When a Ge_Ga center in hexagonal gallium(II) sulfide (1/16 substitution) is calculated with PBEsol+D3(BJ) (remark: doubtful: it includes the strain energy of another functional's geometry), the ΔE_sub is 1.78 eV.
When a Bi_Sb center (site 3 of 3) in molybdenum antimonide (Mo2Sb3) (C2/m, monoclinic) (1/18 substitution) is calculated with optB88-vdW (remark: doubtful: it includes the strain energy of another functional's geometry), the ΔE_sub is 0.51 eV.